First-principles data

LaRhGe [P-6m2] / HISS+SOC / volume: 22 Å³/atom
YFe2P2 [I4/mmm], on the lattice of YRu2P2 / PBEsol (remark: without LO-TO splitting) / highest optical phonon frequency at Γ: 337 1/cm